formula & system & method & remark & oxygen-17 isotropic hyperfine coupling (HFC) [MHz] & principal value of A(¹⁷O) with the smallest magnitude [MHz] & intermediate-magnitude principal component of the oxygen-17 hyperfine interaction [MHz] & principal ¹⁷O hyperfine coupling constant of largest magnitude [MHz] \\
\hline
amorphous InGaZnO4 (cooled at 270 K/ps) & O atom (neighbours Ga at 1.86 Å (which has 4 O), In at 2.14 Å (4 O), In at 2.14 Å (5 O); 2.61 Å from the defect) at an O vacancy (charge +1; the missing O was bonded to 2 In, 1 Ga and 1 Zn; nearest metals Ga at 1.9 Å, Zn at 2.0 Å, In at 2.2 Å, In at 2.3 Å and Ga at 3.7 Å) & LAK on r2SCAN geometries & not checked against measurements; a learned potential made the glass; it may ionize in a larger cell; this form is never the stable one in HSE06 & -123 & -118 & -119 & -132 \\